{"formula": "Cs3H2F", "sg": "Immm", "case": "(001) facet, 19.6 Å film", "xc": "BLYP", "VBM depth below vacuum [eV]": 2.47}
{"formula": "InAl5PAs5", "sg": "Cm", "xc": "TPSS", "remark": "doubtful: it includes the strain energy of another functional's geometry", "ΔE_f [eV per atom]": -0.45}
{"formula": "NbReS2Te2", "sg": "Imm2", "case": "neutral tellurium-on-sulfur antisite defect (Te_S) (next to 1 Nb and 2 Re), 36-atom cell", "xc": "HSE06", "electronic DOS in a window of about ±0.4 eV centered on the Fermi energy [states/eV per atom]": 0.400}
{"formula": "ordered Cs0.5Rb0.5CdP", "sg": "P-3m1", "xc": "PET-MAD-S 1.6 (machine-learned potential)", "elastic stiffness constant C44 [GPa]": 14.98, "ν_VRH": 0.223, "polycrystalline longitudinal elastic wave velocity v_l [km s⁻¹]": 3.702, "v_t (polycrystal) [km s⁻¹]": 2.211, "Debye temperature from elastic constants [K]": 231.4}
{"formula": "Na2PdS2", "sg": "Cmc21", "case": "O substituting for S (5-fold site), 1 in 20", "xc": "r2SCAN+rVV10", "substitutional energy [eV]": 0.14}
{"formula": "InCoF6", "sg": "R-3", "case": "neutral interstitial indium (In_i), 32-atom cell", "xc": "LDA+U", "spin polarisation near the Fermi level [%]": -100, "total magnetic moment per cell [μ_B]": 13, "largest single-site spin moment (m_max) [μ_B]": 2.992}
{"formula": "SrMg5Ni2", "sg": "C2/m", "xc": "r2SCAN", "V/N [Å³ per atom]": 21.6}
{"formula": "Nb5Mo4Al", "sg": "P4/mmm", "case": "(110) surface, 9.1 Å film", "xc": "HSE06", "work function φ [eV]": 4.66}
{"formula": "Ni3Sn2Sb", "sg": "Cmcm", "xc": "MACE-MPA-0 (machine-learned potential)", "remark": "without LO-TO splitting", "highest-frequency Γ mode without LO–TO splitting [cm^-1]": 250}
{"formula": "ordered Mg0.25Cd0.5Zn0.25O", "sg": "C2/m", "case": "(010) facet, 4.7 Å film", "xc": "HSE06", "calculated band gap [eV]": 0.59}
{"formula": "IrCo7Ni2", "sg": "C2/m", "xc": "HSE06", "remark": "doubtful: it includes the strain energy of another functional's geometry", "ΔE_f [eV per atom]": -0.08}
{"formula": "SnSe (stannous selenide)", "case": "thin film exposing the (110) face, about 8 Å thick", "xc": "PBEsol", "calculated band gap [eV]": 0.61}
{"formula": "IrNi7", "sg": "Fm-3m", "case": "cobalt atom occupying a nickel lattice site (Co_Ni) (next to 2 Ir and 10 Ni), 1 in 28", "xc": "PBEsol", "electronic DOS in a window of about ±0.4 eV centered on the Fermi energy [states/eV per atom]": 1.536, "spin polarisation near the Fermi level [%]": -42.99, "total magnetic moment per cell [μ_B]": 19.62, "largest single-site spin moment (m_max) [μ_B]": 1.726}
{"formula": "TaWC2", "sg": "P-6m2", "case": "(11-20) surface, 5.9 Å film", "xc": "r2SCAN+SOC", "remark": "doubtful: it includes the strain energy of another functional's geometry", "surface energy σ [J/m2]": 3.30}
{"formula": "Y6InTe5", "sg": "C2/m", "case": "neutral Y vacancy (site 1 of 2), 36-atom cell, from the pure elements", "xc": "PBEsol", "defect formation enthalpy ΔH_f [eV]": 1.48}
{"formula": "ordered In0.75Ga0.25Se", "sg": "Pm", "case": "ultrathin sheet, 2 layers", "xc": "r2SCAN+D3(BJ)", "calculated band gap [eV]": 1.46}